First-principles data

## Si(110) surface with its remaining dangling bonds terminated by H, reaction AlCl3(g) → AlCl2* + Cl* (dissociative adsorption) at two bonded surface atoms (bare Si and bare Si), surface supercell of 1.25 nm²
HSE06-D3(BJ)//r²SCAN+rVV10 with a CCSD(T) cluster correction results
remark: r2SCAN+rVV10 missed its lab check on barriers; a higher saddle may lie on the way; the saddle covers only a later part of the step
activation energy from the start of the reaction path: 0.03 eV
energy of the transition state above the separated reactants: -2.13 eV
reverse barrier: 0.04 eV